ordered Sr$_{0.5}$Ca$_{0.5}$S (R$\bar{3}$m) by r2SCAN → density 3.137 g cm⁻³, nearest-neighbor distance averaged over all atoms 2.914 Å, cell parameter a 4.155 Å, c lattice constant 20.38 Å, average nearest-neighbor distance at the 6-coordinate S site 2.940 Å